Formula; Space group; Method; Volume [Å³/atom]
cubic CsBiMn4Cl6; F-43m; r²SCAN+U+rVV10; 38.8